First-principles data

With HSE06 + SOC, we obtain for electrons as charge carriers in beryllium diphosphide (BeP₂) [P2₁/c, monoclinic] a S at carrier concentration 1e+18 cm⁻³ and T = 600 K of -599 μV/K, a S at carrier concentration 1e+19 cm⁻³ and T = 600 K of -402 μV/K, a S at carrier concentration 1e+20 cm⁻³ and T = 600 K of -212 μV/K and a S at carrier concentration 1e+21 cm⁻³ and T = 600 K of -73 μV/K.